Calculated properties

We ran r2SCAN on Nb3Ru4In [R-3m] (+0.75% biaxial strain in the (0001) plane) and found that its a-axis length is 4.505 Å, its c-axis lattice parameter is 21.85 Å, its D_calc is 10.35 g/cm³, its mean nearest-neighbor separation is 2.677 Å, its min. Nb–1NN distance is 2.645 Å and its d_max from Nb to its first coordination shell is 3.191 Å.